Calculated properties

monoclinic TiTa2S6 (space group #12)
functional: hybrid DFT (HSE06)
theoretical band gap with spin-orbit coupling: 0.00 eV

SnBF4 (space group P21/c)
functional: hybrid DFT (HSE06)
theoretical band gap with spin-orbit coupling: 0.33 eV

monoclinic La6RhIr2 (space group #15)
functional: DFT (r2SCAN)
theoretical band gap with spin-orbit coupling: 0.00 eV

hexagonal Hf3Zr3VBi2 (space group #189)
functional: DFT (r2SCAN)
theoretical band gap with spin-orbit coupling: 0.00 eV

cubic TiPdPtGa (space group #216)
functional: DFT (r2SCAN)
theoretical band gap with spin-orbit coupling: 0.00 eV

Mg14ZrSn (space group P-6m2)
functional: DFT (r2SCAN)
theoretical band gap with spin-orbit coupling: 0.00 eV

monoclinic MgSnSb (space group #8)
functional: hybrid DFT (HSE06)
theoretical band gap with spin-orbit coupling: 0.00 eV

monoclinic Tl2Cr2TaSe6 (space group #12)
functional: r2SCAN+rVV10
theoretical band gap with spin-orbit coupling: 0.00 eV